DFT results

Q: What does r2SCAN meta-GGA give for Ca1 Cu1 Ge2 Zn1 (space group I-4m2, tetragonal)?
A: The intraband plasma frequency is 4.89 eV, the root mean square (RMS) electron velocity on the Fermi surface is 9.35 ×10⁵ m/s, the ρ·λ is 19.6 ×10⁻¹⁶ Ω m², the lowest free-carrier plasma energy is 4.21 eV, the Drude plasma energy (maximum over directions) is 5.20 eV and the best-axis ρλ is 17.9 ×10⁻¹⁶ Ω m².

Task: estimate the r2SCAN meta-GGA result for B4 Gd2 Rh5 (space group Fmmm, orthorhombic).
Answer: intraband plasma frequency 2.86 eV, root mean square (RMS) electron velocity on the Fermi surface 3.93 ×10⁵ m/s, ρ·λ 25.7 ×10⁻¹⁶ Ω m², lowest free-carrier plasma energy 2.43 eV, Drude plasma energy (maximum over directions) 3.54 eV and best-axis ρλ 17.6 ×10⁻¹⁶ Ω m²

Task: estimate the r2SCAN meta-GGA result for Al2 Co1 Hf1 (space group Cmcm, orthorhombic).
Answer: intraband plasma frequency 3.91 eV, root mean square (RMS) electron velocity on the Fermi surface 4.47 ×10⁵ m/s, ρ·λ 15.6 ×10⁻¹⁶ Ω m², lowest free-carrier plasma energy 2.77 eV, Drude plasma energy (maximum over directions) 4.77 eV and best-axis ρλ 10.9 ×10⁻¹⁶ Ω m²

Q: What does r2SCAN meta-GGA give for Co2 Ni1 Zn1 (space group P4mm, tetragonal)?
A: The intraband plasma frequency is 4.53 eV, the root mean square (RMS) electron velocity on the Fermi surface is 3.77 ×10⁵ m/s, the ρ·λ is 10.1 ×10⁻¹⁶ Ω m², the lowest free-carrier plasma energy is 2.94 eV, the Drude plasma energy (maximum over directions) is 5.14 eV and the best-axis ρλ is 7.66 ×10⁻¹⁶ Ω m².